First-principles data

Crystal & Case & Functional & Remark & Energy relative to P on the surface [eV] \\
\hline
subsurface interstitial P under the Ni-terminated δ-Ni2Si(100) surface & axes b < a < c, 1.9 P atoms/nm², most stable site up to 2.15 Å deep & BEEF-vdW on rescaled rev-vdW-DF2 geometries & the same calculation in rev-vdW-DF2 missed its lab check on pure metals; a host atom moved far off its site & 1.05 \\